Formula  System  Functional  Remark  Result
otherwise H-terminated Si(001)-2×1  band of the Ge-C stretch of CH3 bonded to Ge (one mode per cell) at the reacting site after the step SiH3CH3(g) → SiH3* + CH3* (at neighbouring atoms of two dimers in one row (bare Ge and bare Ge)), computational cell 2.4 nm² in area  r2SCAN+rVV10  the product may have lower forms  bond length averaged over the stretching bonds 1.970 Å; Cartesian spring constant between the bonded atoms along the internuclear axis 11.4 eV/Å²
amorphous SiO2 with 4.1 OH per nm²  band of the Hf-N stretch of N bonded to two C and Hf (mixed with the skeletal bend at N bonded to two C and Hf; the lower in wavenumber of 2 such; one mode per cell) at the reacting site before the step O-H* + O-Hf(C5H5)(NMe2)2* → (O)2Hf(C5H5)(NMe2)* + HNMe2 (earlier: HfCp(NMe2)3 binds at O-H and loses NMe2 as HNMe2), 1.5 nm² cell  PBEsol  one small patch, and a learned potential made the glass  bond length averaged over the stretching bonds 2.096 Å
amorphous Si3N4 with 4.3 NH2 and 4.3 NH per nm²  band of the antisymmetric Si-N stretch of NH bonded to two Si (one mode per cell), 1.2 nm² cell  PBEsol  one small patch, and a learned potential made the glass  bond length averaged over the stretching bonds 1.701 Å